DFT results

Task: estimate the DFT-r2SCAN result for hexagonal As4 Ca1 Pd6 [P-6m2, No. 187].
Answer: mean Ca Bader volume 13.2 Å3, mean Pd Bader volume 17.1 Å3 and mean As Bader volume 17.6 Å3

Q: What does DFT-r2SCAN give for tetragonal In5 Na1 Pt1 [P4/mmm, No. 123]?
A: The mean Na Bader volume is 8.9 Å3, the mean Pt Bader volume is 25.9 Å3 and the mean In Bader volume is 25.9 Å3.

Q: What does DFT-r2SCAN give for quaternary Heusler VFeCoSi?
A: The mean V Bader volume is 8.9 Å3, the mean Fe Bader volume is 11.6 Å3, the mean Co Bader volume is 11.3 Å3 and the mean Si Bader volume is 12.4 Å3.

Task: estimate the r²SCAN+rVV10 result for monoclinic Ag1 Au2 Br3 Cs6 [C2/m, No. 12].
Answer: mean Cs Bader volume 41.4 Å3, mean Ag Bader volume 54.3 Å3, mean Au Bader volume 52.3 Å3 and mean Br Bader volume 48.6 Å3

Q: What does DFT-r2SCAN give for ZrCuAg [P-6m2]?
A: The mean Zr Bader volume is 15.2 Å3, the mean Cu Bader volume is 16.0 Å3 and the mean Ag Bader volume is 19.5 Å3.

Task: estimate the DFT-r2SCAN result for orthorhombic Al1 Ca1 Ir1 [Pbcm, No. 57].
Answer: mean Ca Bader volume 14.4 Å3, mean Ir Bader volume 36.8 Å3 and mean Al Bader volume 9.5 Å3

Q: What does DFT-r2SCAN give for cubic Au1 Ga1 La1 Mg1 [F-43m, No. 216]?
A: The mean La Bader volume is 21.7 Å3, the mean Mg Bader volume is 7.6 Å3, the mean Au Bader volume is 32.9 Å3 and the mean Ga Bader volume is 28.9 Å3.

Task: estimate the DFT-r2SCAN result for RhOF [P21].
Answer: mean Rh Bader volume 12.6 Å3, mean O Bader volume 11.1 Å3 and mean F Bader volume 11.0 Å3

Task: estimate the DFT-r2SCAN result for orthorhombic Ge2 Ir1 Y1 [Immm, No. 71].
Answer: mean Y Bader volume 15.2 Å3, mean Ir Bader volume 23.3 Å3 and mean Ge Bader volume 18.6 Å3

Q: What does r²SCAN+rVV10 give for orthorhombic Al1 In1 S3 [Cmc2_1, No. 36]?
A: The mean In Bader volume is 14.9 Å3, the mean Al Bader volume is 5.4 Å3 and the mean S Bader volume is 30.3 Å3.

Q: What does DFT-r2SCAN give for orthorhombic Ga1 O1 Y3 [Cmcm, No. 63]?
A: The mean Y Bader volume is 18.9 Å3, the mean Ga Bader volume is 34.8 Å3 and the mean O Bader volume is 13.9 Å3.

Task: estimate the r²SCAN+rVV10 result for monoclinic Ba2 Br6 Mg1 [P2_1/c, No. 14].
Answer: mean Ba Bader volume 26.9 Å3, mean Mg Bader volume 5.9 Å3 and mean Br Bader volume 38.0 Å3